DFT results

At the LDA on r2SCAN+rVV10 geometries level, a polar o-phase (Pca21) HfO2 (100) film with 6 layers of metal ions and vacuum on both sides (Ps ∥ c, clean 1×2 surface supercell, 2 Lu_Hf and 1 V_O per 51 Å² cell, placed in the central layers) (remark: not checked against measurements; the doped film is only metastable; includes a rearrangement of a face) shows a solution energy of lutetium for host + bixbyite Lu2O3 → Lu-doped host + monoclinic HfO2 of 0.501 eV per Lu and a size of the change in the vacuum-level discontinuity caused by doping of 0.33 eV.